HSE06+D3(BJ) gives C26H16O2 [P21/c, monoclinic] ((010) in-plane biaxial strain of +3%) an average electron effective mass of 1.92 mₑ.

DFT (r2SCAN) gives Cd4Hg3S6Se [R3m, rhombohedral] an average electron effective mass of 0.06 mₑ.